[r2SCAN ΔSCF on HSE06 geometries] film of SiO2 on (001) Si0.75Ge0.25 fully strained to Si, O atom (bonded to 2 Si at 1.61 to 1.62 Å with an angle of 136°; 5.4 Å into the amorphous SiO2 from the interface) in a stack (remark: atoms' shifts narrowly missed their lab check; one small model of the interface; the alloy is an ordered stand-in): ΔEB(O 1s) referenced to the average line position inside the a-SiO2 layer = -0.04 eV
[r2SCAN on r2SCAN+rVV10 geometries] amorphous phase of HfSiO4, reaction Hf-O + H2O → Hf-OH + H-O of one molecule with one Hf-O bond, one typical site: 2.24 Å bond, attacked Hf with 6 O neighbors, leaving O with 1 Si and 2 Hf neighbors, angles to the bond 104° and 127° (remark: barely checked against measurements; a learned potential made the glass; other bonds change too; probably about 0.2 eV too low, to judge by coupled cluster on molecules; the search is unsure in glasses with a metal; includes the molecule's move from another atom, where it may react more easily; the attacked bond doesn't fully break): ΔE‡ relative to the molecule's lowest minimum beside the bond = 1.13 eV